Computed values

At the PBEsol on HSE06 geometries level, a Si vacancy (charge -2; 8.8 Å into the Si from the interface; nearest its centre are Si at 1.0 Å, Si at 2.1 Å and Si at 2.1 Å) in a stack of SiO₂ film on the Si(001) substrate in model 3 (remark: atoms' shifts narrowly missed their lab check; one small model of the interface; the carrier is trapped on other atoms nearby) shows a defect-induced Si 2p BE shift in the initial-state approximation (one atom, 4.4 Å from the defect center) of -0.48 eV.
At the RPBE level, the hcp Ru(0001) / about 10 Å of melt-quenched Ta / hcp Ru(0001) junction (lowest-E of 3 small models, layers in order from the bottom up, parallel close-packed rows) (remark: the same calculation in r2SCAN missed its lab check; a learned potential made the glass; the parted faces rebuild) shows a relaxed work of separation at the weakest rigid cut of 3.74 J m-2.
At the optB88-vdW//rev-vdW-DF2 level, the dissociation of adsorbed SiCl₂ into adsorbed SiCl and Cl on the Si/Ti-terminated Ti₅Si₃(0001) surface (remark: not checked against measurements; the program warned about an electronic state) shows a reaction energy with each species adsorbed separately of -0.82 eV.
According to ωB97M(2)//PBE0-D3(BJ), the gas-phase reaction ScF2 → ScF + F (remark: not checked against measurements; a ground state's spin is unsure) has a BDE_298 of 626.4 kJ mol⁻¹.
According to r2SCAN-D4//ωB97X-D3(BJ), the gas-phase dissociation TiF2(NH2) → TiF2 + NH2 (remark: not checked against measurements) has a D_0 of 4.10 eV.
According to r2SCAN+rVV10, rutile TiO2 ((110) film clamped to the lattice of WO2, space group Imma, the ideal rutile cell's axes a ≤ b) (remark: this method missed its lab check; r2SCAN+rVV10 missed a lab check of how strain shifts anatase's soft mode; undoped rutile TiO2 comes out much too soft) has a frequency of the soft mode polarized along a of 190 cm^-1, a soft-mode wavenumber along b of 190 cm^-1, a soft-mode wavenumber along c of 146 cm^-1, a ratio of the soft-mode dielectric strength to the ionic permittivity along a of 0.45, a fraction of the b-axis ionic permittivity due to the soft mode of 0.45 and a fraction of the c-axis ionic permittivity due to the soft mode of 0.14.
At the HSE06 ΔSCF on r2SCAN geometries level, a metal with a share of the trapped electrons at interstitial H (charge -1; with two electrons trapped on metals) in a-InGaZnO₄ cooled at a rate of 270 × 10¹² K/s (remark: not checked against measurements; a learned potential made the glass; some sites may ionize in a larger cell; some sites aren't minima in HSE06; some sites include a lasting rearrangement of the glass; most sites are probably less stable than at charge +1) shows an In 3d XPS BE shift variability between sites where the probed atom is In (1 SD, n = 35) of 0.30 eV.
According to r²SCAN, P(O) in cassiterite (SnO₂) (minimum-energy configuration at every charge state) (remark: the same atoms are lower as another defect; a doubtful state; not checked against measurements) has an algebraically smallest eigenvalue of Pij, the elastic dipole tensor, in the +3 charge state with EF at the valence-band edge (positive if the crystal expands) of 30.7 eV, a middle of the three eigenvalues of the elastic dipole P, charge state q = +3, Fermi level pinned at the VBM, P > 0 for expansion of 31.9 eV and a highest principal component of the elastic dipole tensor, P_max (charge state +3, Fermi level at the valence band maximum, positive for expansion of the host) of 33.8 eV.